1. EuPd$_{3}$B [Pm$\bar{3}$m], recoil-free γ-ray resonance absorption by europium-151: r²SCAN europium isomer shift referenced to EuF$_{3}$ -5.0 mm/s, eQV_zz(Eu) 0.00 mm/s
2. EuAmV2O8 [I-4m2], 151Eu Mössbauer spectrum: r²SCAN europium isomer shift referenced to EuF$_{3}$ -1.7 mm/s
3. EuCd(OH)2Cl2 [P3m1], 151Eu Mössbauer spectrum: r²SCAN europium isomer shift referenced to EuF$_{3}$ -11.0 mm/s, eQV_zz(Eu) 16.30 mm/s, electric field gradient V$_{zz}$ at Eu 13.0 ×10²¹ V/m², EFG asymmetry (Eu) 0.00
4. EuIrSi$_{3}$ [I4mm], recoil-free γ-ray resonance absorption by europium-151: r²SCAN europium isomer shift referenced to EuF$_{3}$ -7.7 mm/s, eQV_zz(Eu) 5.49 mm/s, electric field gradient V$_{zz}$ at Eu 4.37 ×10²¹ V/m², EFG asymmetry (Eu) 0.00
5. Li2EuHfF8 [I-4], 151Eu Mössbauer spectrum: r²SCAN europium isomer shift referenced to EuF$_{3}$ -14.7 mm/s, eQV_zz(Eu) -9.12 mm/s, electric field gradient V$_{zz}$ at Eu -7.26 ×10²¹ V/m², EFG asymmetry (Eu) 0.00
6. LiEuUF$_{8}$ [I$\bar{4}$], recoil-free γ-ray resonance absorption by europium-151: r²SCAN europium isomer shift referenced to EuF$_{3}$ -3.1 mm/s
7. CsEuCl$_{3}$ [Pm$\bar{3}$m], recoil-free γ-ray resonance absorption by europium-151: r2SCAN+rVV10 europium isomer shift referenced to EuF$_{3}$ -13.1 mm/s, eQV_zz(Eu) 0.00 mm/s
8. K4EuSi3O9 [Ama2], 151Eu Mössbauer spectrum: r²SCAN europium isomer shift referenced to EuF$_{3}$ -13.6 mm/s, eQV_zz(Eu) -12.96 mm/s, electric field gradient V$_{zz}$ at Eu -10.3 ×10²¹ V/m², EFG asymmetry (Eu) 0.29
9. EuAl$_{2}$S$_{4}$ [Cccm], recoil-free γ-ray resonance absorption by europium-151: r²SCAN europium isomer shift referenced to EuF$_{3}$ -14.1 mm/s, eQV_zz(Eu) 9.44 mm/s, electric field gradient V$_{zz}$ at Eu 7.51 ×10²¹ V/m², EFG asymmetry (Eu) 0.40
10. Sr$_{3}$EuRhO$_{6}$ [R$\bar{3}$c], recoil-free γ-ray resonance absorption by europium-151: r²SCAN europium isomer shift referenced to EuF$_{3}$ 0.7 mm/s
11. C$_{22}$H$_{24}$Eu$_{2}$O$_{16}$ [P$\bar{1}$], recoil-free γ-ray resonance absorption by europium-151: r2SCAN+rVV10 europium isomer shift referenced to EuF$_{3}$ 1.1 mm/s
12. melilite-type Eu$_{2}$Be$_{2}$SiO$_{7}$, recoil-free γ-ray resonance absorption by europium-151: r²SCAN europium isomer shift referenced to EuF$_{3}$ 1.4 mm/s
13. EuAsO$_{2}$Br [P2$_{1}$/m], recoil-free γ-ray resonance absorption by europium-151: r²SCAN europium isomer shift referenced to EuF$_{3}$ -13.1 mm/s, eQV_zz(Eu) 11.50 mm/s, electric field gradient V$_{zz}$ at Eu 9.15 ×10²¹ V/m², EFG asymmetry (Eu) 0.75
14. C3H4EuN4O3 [P21/c], 151Eu Mössbauer spectrum: r2SCAN+rVV10 europium isomer shift referenced to EuF$_{3}$ -14.0 mm/s, eQV_zz(Eu) -11.84 mm/s, electric field gradient V$_{zz}$ at Eu -9.42 ×10²¹ V/m², EFG asymmetry (Eu) 0.82
15. EuPtCd [Pnma], recoil-free γ-ray resonance absorption by europium-151: r²SCAN europium isomer shift referenced to EuF$_{3}$ -6.1 mm/s, eQV_zz(Eu) 8.11 mm/s, electric field gradient V$_{zz}$ at Eu 6.45 ×10²¹ V/m², EFG asymmetry (Eu) 0.26
16. Na$_{5}$EuTaP$_{4}$ [Cc], recoil-free γ-ray resonance absorption by europium-151: r²SCAN europium isomer shift referenced to EuF$_{3}$ -9.6 mm/s, eQV_zz(Eu) -13.03 mm/s, electric field gradient V$_{zz}$ at Eu -10.4 ×10²¹ V/m², EFG asymmetry (Eu) 0.23